Calculated properties

removal of one chlorine atom from an isolated SnClI3 molecule to leave SnI3
functional: r2SCAN-D4//ωB97X-D3(BJ)
remark: not checked against measurements
dissociation energy at 0 K: 3.30 eV

gas-phase reaction HfCp2Cl2 + SiF(OH)(OSiH3)2 → Hf(OSiF(OSiH3)2)Cp2Cl + HCl, second reactant: a molecular model of a silanol beside a fluoride; surface modeled: silica
functional: ωB97X-D3(BJ)
Hf-O distance (new bond, first product): 1.99 Å
Mayer bond order of the new Hf-O bond in the first product: 0.87
Hirshfeld charge of Hf in the first product: 0.59 e
r_H–Cl (new bond in product 2): 1.28 Å
Mayer bond order between the newly bonded H and Cl atoms in the second product: 0.99